Gd2Ir7 (R-3m) by DFT (r2SCAN) -> E$_f$ -0.52 eV per atom